Computed values

Crystal & Symmetry & System & Functional & Remark & Result \\
\hline
Ge5C3 & R3m, rhombohedral & - & r²SCAN & - & cell volume per atom 15.3 Å3/atom \\
Ba2Sr3CaO6 (barium strontium calcium oxide) & C2/m, monoclinic & - & r2SCAN+D3(BJ) & - & cell volume per atom 17.7 Å3/atom \\
Sc3ZnAl3Ge2 (scandium zinc aluminum germanide) & P-62m, hexagonal & - & PET-OMAD-S (machine-learned potential) & - & Voigt–Reuss–Hill shear modulus 25.50 GPa; modulus of elasticity (Hill average) 69.67 GPa; elastic constant C11 113.9 GPa; elastic constant C12 102.3 GPa; elastic constant C13 45.51 GPa; elastic constant C33 167.1 GPa \\
Pb3SnGe4Si4 & P1, triclinic & - & r²SCAN & - & cell volume per atom 26.6 Å3/atom \\
intermetallic AgAu & P4/nmm, tetragonal & - & LAK & - & cell volume per atom 19.3 Å3/atom \\
Al3BP3As & Pmm2, orthorhombic & biaxial ε∥ = +1%, (001) plane & r²SCAN & - & longest B bond length in the first coordination shell 2.166 angstrom; (001) out-of-plane strain -0.793 % \\
Sn3TeSe5 & P3m1, trigonal & - & optB88-vdW & - & ΔHf -0.25 eV/atom \\
Zn6TiO8 (zinc titanium oxide) & Fm-3m, cubic & [111] axis strained uniaxially by -1.5% & rigid-ion Morse (force field) & - & cell volume per atom 9.8 Å3/atom \\
TiCo5S6 (titanium cobalt sulfide) & P-31m, trigonal & - & WC & doubtful: it includes the strain energy of another functional's geometry & ΔHf -0.58 eV/atom \\
Nb2MoRu9 & P-3m1 & - & SCAN & - & density of states within about 0.4 eV of the Fermi energy 1.000 states/eV per atom \\
Cd6Te5Se & Cm, monoclinic & biaxial ε∥ = +1.5%, (010) plane & TPSSh & - & calculated Eg^dir 1.139 eV \\
TaZrSeTe3 & P3m1, trigonal & (0001)-plane biaxial strain: +1%, cell clamped out of plane & rVV10 & - & density of states within about 0.2 eV of the Fermi energy 0.545 states/eV per atom; strain energy 1.912 meV atom⁻¹; average in-plane stress (σxx + σyy)/2 (tensile > 0) 1.049 GPa \\
intermetallic TiAuNiAl & F-43m, cubic & - & r2SCAN+rVV10 & - & cell volume per atom 14.4 Å3/atom \\
CsNa2CuO2 (cesium sodium copper oxide) & I4/mmm, tetragonal & - & AM05 & without LO-TO splitting & highest phonon wavenumber at q = 0 (without LO–TO splitting) 598 cm-1 \\
La2Ba2O2S3 & C2/m, monoclinic & - & MGGAC & doubtful & harmonic average of the effective mass of holes over crystal directions 2.574 mₑ \\
Co3NiTe8 (cobalt nickel telluride) & R-3, rhombohedral & - & r²SCAN & - & density of states within about 0.4 eV of the Fermi energy 0.655 states/eV per atom; alloy formation enthalpy from the Pa-3 parent compounds NiTe2 and CoTe2 -2.988 meV atom⁻¹ \\
Mo3B4 (molybdenum boride) & Immm, orthorhombic & - & PBEsol & - & density of states within about 0.2 eV of the Fermi energy 0.425 states/eV per atom; Voigt–Reuss–Hill shear modulus 192.9 GPa; modulus of elasticity (Hill average) 483.4 GPa; isotropic Poisson ratio (VRH) 0.253; longitudinal wave speed cL in a polycrystal 8.394 km s⁻¹; polycrystalline shear wave velocity 4.827 km s⁻¹ \\
NbTi2C2Si & P-6m2, hexagonal & - & PBEsol & - & cell volume per atom 12.0 Å3/atom \\
Al2ZrN2 & C2/m & - & LDA (VWN) & - & density of states within about 0.4 eV of the Fermi energy 0.244 states/eV per atom \\
ZrAu5P (zirconium gold phosphide) & P4/mmm, tetragonal & - & PET-MAD-S 1.6 (machine-learned potential) & - & ΔHf -0.07 eV/atom \\
BeZnSe2 & P3m1 & -4.5% uniaxial strain along [0001] & r²SCAN & - & strain energy 19.35 meV atom⁻¹; uniaxial stress σ (positive in tension) -6.822 GPa \\
VCaO2H & P4/mmm, tetragonal & - & SOGGA & not the ground state; doubtful & incompressibility 163 GPa \\
PbSi3 (lead silicide) & P3m1, trigonal & - & r²SCAN & without LO-TO splitting & highest phonon wavenumber at q = 0 (without LO–TO splitting) 450 cm-1 \\
YSi2 & P6/mmm & - & PBEsol & - & density of states within about 0.2 eV of the Fermi energy 0.579 states/eV per atom; mean magnitude of the group velocity on the Fermi surface 6.967 10⁵ m/s \\